First-principles data

orthorhombic PVO4 (Cmcm, orthorhombic) (-1.2% uniaxial strain along [100]) was studied in r²SCAN (remark: not the ground state), where its theoretical band gap equals 0.6 eV.
A two-dimensional crystal of AgBP2S6 (-1.5% biaxial strain in its plane) was studied in PBE0@PBE, where its theoretical band gap equals 3.0 eV.
Within HSE, BaFeO3 (Pm-3m, cubic) (spins ferromagnetic) is found to have a theoretical band gap of 0.0 eV.
Li2AuGa (F-43m, cubic) was studied in r²SCAN+D3(BJ), where its theoretical band gap equals 0.0 eV.
AgH4BiO4 (P2/m, monoclinic) was studied in LAK, where its theoretical band gap equals 1.4 eV.
SrSnZr2O6 (P4/mmm, tetragonal) was studied in MS2, where its theoretical band gap equals 3.0 eV.
Within optB86b-vdW, Nb4MoCN4 (R3m, rhombohedral) is found to have a theoretical band gap of 0.0 eV.
YbZnS2 (R-3m, rhombohedral) (at 4 GPa) was studied in GGA-PBE (remark: 4f levels left out), where its theoretical band gap equals 2.3 eV.